HSE06+D3(BJ) run on C9H5N in P-1 finished: calculated E_gap = 3.82 eV
HSE06 run on MnGa4 in Im-3m, +2% biaxial strain in the (110) plane, other dimensions held (remark: not the ground state) finished: magnetic moment per atom = 0.20 μ_B/atom
HSE06+D3(BJ) run on C10H6S2 in P-1, 2 GPa finished: calculated E_gap = 2.89 eV
r2SCAN run on Ag1 As1 Cu2 Se4 in P-42m (remark: doubtful: it relaxed to a cell whose proportions differ from the given one's by over 8%) finished: electronic density of states near the Fermi level (within about 0.2 eV) = 0.583 states/eV per atom
r2SCAN run on Mg2 S1 Te1 in I-42d finished: directional harmonic mean hole mass ⟨1/m_h*⟩⁻¹ = 0.901 m₀, arithmetic mean of the Voigt and Reuss shear moduli = 17.22 GPa, VRH Young's modulus = 46.16 GPa, C11 = 61.10 GPa, C12 = 41.50 GPa
rVV10 run on Co6 Fe1 V1 in P-6m2 (remark: doubtful) finished: V/N = 11.2 Å^3/atom
r2SCAN run on Sr2PtAl in R3m finished: heat of formation = -0.72 eV atom⁻¹
r2SCAN+D3(BJ)-ATM run on Ag3 Ba1 Ga4 Pd1 Sr1 in I212121, +4.5% axial strain in the [001] direction finished: calculated E_gap = 0.00 eV
PBEsol run on As2 Ca1 O8 Sn1 in C2/m finished: softest optical mode frequency at q = 0 (negative if unstable) = 32.55 cm^-1, one-third of the trace of the high-frequency dielectric tensor = 3.448, zero-frequency electronic refractive index (directional average) = 1.857
PBEsol+D3(BJ) run on Ga1 S3 Sb3 Te3 in Pm, -0.5% axial strain in the [010] direction finished: calculated E_gap = 0.00 eV
rev-vdW-DF2 run on Hg1 S2 Zn1 in P21/m, lattice parameters set to CdHgS2 values finished: electron effective mass = 0.17 m₀
HSEsol run on Al2 Mg3 O6 in R3m finished: electron effective mass = 0.37 m₀
OFR2 run on CsRbPdGe2 in P-6m2 finished: electron effective mass = 0.33 m₀
r2SCAN run on Fe3 Ni1 Pd2 in Imma, biaxially strained by -0.8% in the (001) plane finished: electronic density of states near the Fermi level (within about 0.4 eV) = 0.633 states/eV per atom, spin polarisation near the Fermi level = -59.75 %, maximum local spin moment = 3.209 μB, E_strained − E_unstrained = 1.097 meV/atom, mean in-plane stress σ_∥ (positive = tensile) = -1.750 GPa
r2SCAN run on Ge3 Se1 in Cmcm finished: Debye temperature from elastic wave velocities = 204.6 K
r2SCAN run on Cu1 Ir3 Si4 Zr2 in P-4m2, biaxially strained by +2% in the (001) plane (remark: doubtful) finished: E_strained − E_unstrained = 3.968 meV/atom